Simulation summary

Crystal & Space group & Case & Method & Remark & Smallest-magnitude principal component of the indium-115 hyperfine interaction [MHz] & Intermediate-magnitude principal value of the ¹¹⁵In hyperfine tensor [MHz] & Largest-magnitude principal value of the ¹¹⁵In hyperfine tensor [MHz] \\
\hline
bixbyite In$_{2}$O$_{3}$ & Ia$\bar{3}$ & Os atom occupying an In lattice site (OsIn), charge +1, spin 1, on the In site with 6 O at a mean 2.18 Å, about Ci symmetry, nucleus: In with 6 O at 2.13 to 2.24 Å, 3.36 Å from the atom with the most spin, mean of 2 alike & HSE06 & rough, as it's sensitive to the k-mesh; the isotropic part lacks core polarization & -4.30 & -6.07 & -6.48 \\